WSe2 (P63/mmc) / an optimally tuned hybrid (PBE-based) / tuned fraction of short-range exact exchange 5.9 % / position variance ⟨r²⟩ − ⟨r⟩² of the tuning Wannier function 4.30 Å²
YPdAg (Cmcm), no spin / DFT-r2SCAN / density 8.07 g/cm^3 / cohesive energy per atom 4.32 eV atom⁻¹ / D(E_F) 0.525 per eV per atom